Task: estimate the DFT (r2SCAN) result for a neutral Ni vacancy (next to 9 Co and 3 Ni) in Co13Ni3 [Amm2] (32-atom cell, Ni-rich).
Answer: formation enthalpy 1.88 eV

Q: What does OFR2 give for a neutral Ti-on-Ta antisite (site 1 of 2) in Ti3Ta2Ru4Co [P4mm] (40-atom cell, from the pure elements) (remark: doubtful: it includes the strain energy of another functional's geometry)?
A: The formation enthalpy is -0.97 eV.

Q: What does MACE-MPA-0 (machine-learned potential) give for neutral antisite Al on the Ni sublattice in Co₂NiAgAl₄ [Cmmm, orthorhombic] (32-atom simulation cell, with respect to the elemental phases)?
A: The formation enthalpy is 1.67 eV.

Q: What does DFT (PBEsol) give for a neutral Mn vacancy in Mn3Sn2S2 [R-3m] (28-atom cell, from the pure elements)?
A: The formation enthalpy is 1.33 eV.

Q: What does DFT (r2SCAN) give for neutral C at an interstitial site in Nb₃W₅ [Im3̄m, cubic] (W-rich environment, 32 atoms per supercell)?
A: The formation enthalpy is 0.49 eV.

Q: What does PET-OMat-S (machine-learned potential) give for a neutral Cu vacancy defect (next to 4 Cu and 8 Rh) in Rh₄Cu₅ [I4/mmm, tetragonal] (Rh-rich environment, 27 atoms per supercell)?
A: The formation enthalpy is 1.47 eV.

Q: What does DFT (r2SCAN) give for a neutral N self-interstitial in Sc₄In₃AlN₈ [Pm, monoclinic] (32-atom simulation cell, with respect to the elemental phases)?
A: The formation enthalpy is 3.19 eV.

Task: estimate the hybrid DFT (HSE06) result for a neutral Si vacancy (5-fold site) in Ca3Au8Si3 [P-1] (28-atom cell, from the pure elements) (remark: doubtful: it includes the strain energy of another functional's geometry).
Answer: formation enthalpy 0.58 eV

Task: estimate the SevenNet-0 (machine-learned potential) result for a neutral Pt vacancy (site 3 of 5) in TaFePt14 [P4/mmm] (32-atom cell, from the pure elements).
Answer: formation enthalpy 0.96 eV

Q: What does MS-B86bl give for neutral antisite In on the Sc sublattice (12-fold site) in Sc₅InAl₂ [I4/mcm, tetragonal] (32-atom simulation cell, with respect to the elemental phases) (remark: doubtful: it includes the strain energy of another functional's geometry)?
A: The formation enthalpy is 0.32 eV.

Q: What does SevenNet-l3i5 (machine-learned potential) give for a neutral Pd vacancy defect (next to 2 Pd and 10 Pt) in Pt₄Pd₃ [Immm, orthorhombic] (Pd-rich environment, 35 atoms per supercell)?
A: The formation enthalpy is 0.79 eV.

Task: estimate the MACE-MPA-0 (machine-learned potential) result for a neutral Tl vacancy in TlGeI3 [Pnma] (40-atom cell, from the pure elements).
Answer: formation enthalpy 1.04 eV

Q: What does DFT (LDA) give for a neutral K vacancy in KLaSiSe4 [P21] (28-atom cell, from the pure elements) (remark: doubtful: it includes the strain energy of another functional's geometry)?
A: The formation enthalpy is 3.72 eV.

Task: estimate the DFT (r2SCAN) result for a neutral S vacancy defect (site 2 of 3) in In₂Ga₂S₅Se [C2, monoclinic] (30-atom simulation cell, with respect to the elemental phases).
Answer: formation enthalpy 3.00 eV

Task: estimate the DFT (PBEsol) result for a neutral In vacancy defect (site 2 of 2) in Sc₅In₃N₈ [P2/m, monoclinic] (32-atom simulation cell, with respect to the elemental phases).
Answer: formation enthalpy 4.83 eV

Task: estimate the DFT (PBEsol) result for a neutral Bi self-interstitial in ZnBi₂O₆ [P3̄1m, trigonal] (27-atom simulation cell, with respect to the elemental phases) (remark: doubtful: the cells may differ in a second way, such as a distortion that only some of them made, so their differences needn't come from the stated change).
Answer: formation enthalpy -3.44 eV